Simulation summary

Compound & Space group & System & Theory & Remark & Result \\
\hline
SiIN(C(CH3)(NCH(CH3)2))(CH(CH3)2) adsorbed on Ni/Si-terminated NiSi(010) (axes b < a < c) & - & - & r²SCAN+rVV10//rev-vdW-DF2 & the same calculation in rev-vdW-DF2 missed its lab check & ΔEf (references: CH4(g), NH3(g), SiH4(g), HI(g), H2(g)) 3.91 eV \\
amorphous indium gallium zinc oxide with an atomic ratio of In:Ga:Zn = 1:4:1 & - & O atom (neighbours Ga at 1.85 Å (which has 4 O), Zn at 2.01 Å (4 O), Zn at 2.07 Å (5 O); 3.06 Å from the defect) at an O vacancy holding one H (charge 0; as H on metal; the missing O was bonded to 1 In, 1 Ga and 1 Zn; nearest metals Zn at 2.3 Å, Ga at 2.4 Å, In at 2.6 Å, Ga at 2.9 Å and Zn at 3.1 Å) & LAK on r²SCAN geometries & not checked against measurements; a learned potential made the glass; this form is never the stable one in HSE06 & isotropic ¹⁷O hyperfine constant a_iso -104 MHz; smallest-magnitude principal value of the ¹⁷O hyperfine tensor -85.0 MHz; intermediate-magnitude principal value of the ¹⁷O hyperfine tensor -86.0 MHz; largest-magnitude principal component of the oxygen-17 hyperfine interaction -140 MHz \\
Al4Sb3As & #215 & substitutional ruthenium on the aluminum site (Ru(Al)), an ordered alloy & DD-RSH-CAM & spin-orbit coupling matters here, and is left out; less sure for a partly filled d or f shell; a charge may not be stable & (−/2−) charge transition level above the VBM 1.44 eV; (−/2−) charge transition level below the CBM 0.04 eV \\
perovskite (BaTiO3)_8 containing 1 substitutional Ce at Ti positions & - & stress-free, space group R3m, pseudocubic axes a ≤ b ≤ c & DFT-PBEsol & not checked against measurements & lattice constant a 4.059 Å; b-axis length 4.059 Å; c 4.059 Å; V per formula unit 66.86 Å³; mean interoctahedral B–X–B bond angle 170.6 °; maximum angular distortion of the unit cell from 90° 0.2 ° \\
GaEt3 adsorbed on 4H-SiC(0001), with one H on each top Si atom & - & coverage 1.02 per nm², intact & r²SCAN+rVV10 & - & surface preparation energy (distortion to the adsorption geometry) 0.00 eV; distortion energy of the adsorbate, E_dist,ads 0.01 eV; interaction energy (E_int) of the distorted fragments, adsorbate and surface -0.54 eV; nonlocal dispersion contribution to the adsorption energy -0.43 eV \\
β-Si3N4(0001) with 6.0 F and 6.0 NH per nm² & - & etch step (*N)2(*NH)SiF + HF(g) + HF(g) → (*N)(*NH)SiF2 + *NH + HF(g) (HF breaking the Si-N back bond (to *N), with a second HF as the proton's relay), 1.50 nm² cell & r²SCAN+rVV10 & this method missed its lab check on barriers; the saddle may be that of another motion & forward barrier from the adsorbed state 0.88 eV; relative TS energy (separated reactants = 0) 0.10 eV; effective activation energy Ea,eff (largest rise from any state to any subsequent state, desorption included) 0.88 eV \\
O/Ru(0001) at θ = 1/4 ML, hcp hollow sites, (2×2) & - & gain peak (mostly the C-H stretch of CH2 bonded to C and two Ru) in the infrared difference spectrum (after less before, reacting groups only, field normal to the surface, 20 cm-1 line width) of the step ZnEt2 → ZnEt* + Et*, 1.0 nm² cell & r²SCAN+rVV10 & not checked against measurements; the product may have lower forms & IR intensity gain per cell, expressed as a single line of equal peak height 2.5 km/mol \\
adsorbate-free Ta(110) & - & band of the symmetric Ta-C stretch of CH bonded to two C and two Ta (the lower in wavenumber of 2 such; 2 modes per cell) at the reacting site after the step RuCp2 → Ru(C5H5)* + C5H5*, 1.2 nm² cell & rev-vdW-DF2 & not checked against measurements; the product may have lower forms & per-cell infrared absorption intensity for light polarized normal to the surface 0.0 km/mol \\
porous OSG low-k dielectric (SiCOH) with Si:CH3 = 3:2 (represented by Si27C18O45H54) & - & reaction Si-CH3 + H2S → Si-SH + CH4 of one molecule with one Si-CH3 bond, at one 1.84 Å bond picked as typical, with the attacked Si bonded to O at 1.62, O at 1.62, O at 1.64 and C at 1.84 Å, and the leaving C to H at 1.09, H at 1.09, H at 1.09 and Si at 1.84 Å at angles of 111°, 111° and 111° to the bond & PBE0-D3(BJ) on r²SCAN+rVV10 geometries & barely checked against measurements; the glass is a bond-switching model; probably about 0.2 eV too low, to judge by coupled cluster on molecules & energy of the activated complex relative to the free gas and the bare glass 2.29 eV; activation energy Ea from the lowest-energy pre-reaction state at the bond 2.65 eV \\
amorphous indium gallium zinc oxide with an atomic ratio of In:Ga:Zn = 1:3:2 & - & O atom (bonded to 1 In and 3 Ga at 1.88 to 2.39 Å), defect-free, quenched sample 8 & DFT-r2SCAN & such values missed their lab check; a learned potential made the glass & C_Q(¹⁷O) 3.13 MHz; asymmetry parameter of the nuclear quadrupole interaction 0.78 \\
HCOOH adsorbed on the Rh(111) surface with 1.9 preadsorbed EtCp ligands per nm² & - & 1.57 nm² cell & rev-vdW-DF2 & this method missed its lab check on clean surfaces; an adsorbed state may be short-lived; the clean surface's cell may differ in width & adsorption energy difference from the bare surface (positive if weaker) 0.10 eV \\
hydrogen-passivated Si(100)-2×1 surface with one H bonded to each dimer Si atom & - & reaction Si-H* + InCl3 → Si-InCl2* + HCl (ligand exchange on a hydrogen-ended surface), 1.18 nm² cell & transition-state theory on HSE06-D3(BJ)//r²SCAN+rVV10 & not checked against measurements; a higher saddle may lie on the way; other bonds change too & log10 of the first-order rate constant in s⁻¹ for barrier crossing from the adsorbed state at 300 °C 4.1; log10 of the first-order rate constant in s⁻¹ for barrier crossing from the adsorbed state at 400 °C 5.4 \\